IrCu in P4/mmm; MACE-MPA-0 (machine-learned potential); elastic constant C44: 110.7 GPa; Poisson's ratio (Hill average): 0.363; longitudinal speed of sound in a polycrystal: 4.369 km/s; transverse speed of sound in a polycrystal: 2.027 km/s; elastic Debye temperature: 286.9 K
Cu2Co3Ni3 in P4mm; MACE-MPA-0 (machine-learned potential); elastic constant C44: 122.2 GPa
HgZnSTe in P3m1; revPBE; elastic constant C44: 14.55 GPa; Poisson's ratio (Hill average): 0.331; longitudinal speed of sound in a polycrystal: 3.334 km/s; transverse speed of sound in a polycrystal: 1.676 km/s; elastic Debye temperature: 181.0 K
C3GeSi6 in R3m; PET-MAD-S 1.6 (machine-learned potential); elastic constant C44: 84.75 GPa
SnSiC2 in P3m1; SevenNet-l3i5 (machine-learned potential); elastic constant C44: 84.37 GPa
Cs2GeBrI5 in I4mm; PET-OMAD-S (machine-learned potential); elastic constant C44: 6.53 GPa
Fe3TlSe3 in P63/m; PET-OMat-S (machine-learned potential); elastic constant C44: 8.51 GPa; Poisson's ratio (Hill average): 0.341; longitudinal speed of sound in a polycrystal: 2.413 km/s; transverse speed of sound in a polycrystal: 1.187 km/s; elastic Debye temperature: 142.0 K
lonsdaleite-type Sn; GFN1-xTB (tight binding); elastic constant C44: 17.83 GPa; Poisson's ratio (Hill average): 0.340; Vickers hardness (empirical estimate): 3.130 GPa; longitudinal speed of sound in a polycrystal: 3.869 km/s; transverse speed of sound in a polycrystal: 1.905 km/s; elastic Debye temperature: 195.6 K [experimental value: Sn (I41/amd): Poisson's ratio 0.33 (293 K, annealed), Knoop hardness 7.1 kgf/mm², or 0.0696 GPa (100 g load, mechanically polished), longitudinal speed of sound 3.32 km/s (298 K), transverse speed of sound 1.67 km/s (293 K, isotropic solid); Sn (phase not stated): Debye temperature 195 K (calorimetric, low-temperature limit)]